Crystal, Symmetry, Case, expt., Theory, Result
3C-SiC, F-43m, +3% biaxial strain in the (111) plane, "unstrained SiC (3C, F-43m): electronic permittivity = 6.52 (index squared extrapolated to zero photon energy, refractive index extrapolation); unstrained SiC (cubic, F-43m): refractive index = 2.65 (at 589 nm); unstrained SiC (moissanite, P63mc): size of the birefringence = 0.043 (synthetic)", RPBE, "minimum optical phonon frequency ω_min at the Γ point (imaginary modes negative) 706.2 1/cm; relative permittivity εr (electronic contribution, averaged over directions) 7.232; isotropically averaged refractive index n(λ → ∞) 2.689; birefringence (ne − no) -0.060"
dhcp Cu, -, "+1.5% uniaxial strain along [11-20], other dimensions held", -, GGA-PBEsol, minimum optical phonon frequency ω_min at the Γ point (imaginary modes negative) 86.69 1/cm
wurtzite InAs, -, -, -, GGA-PBE, minimum optical phonon frequency ω_min at the Γ point (imaginary modes negative) 39.75 1/cm
hexagonal AuInTe, P6₃/mmc, -, -, PET-OMat-S (machine-learned potential), minimum optical phonon frequency ω_min at the Γ point (imaginary modes negative) -42.54 1/cm